vdW-DF-cx gives a (110) slab of ZnCuNiRh (F-43m) (4.1 Å slab) a calculated electronic band gap of 0.00 eV.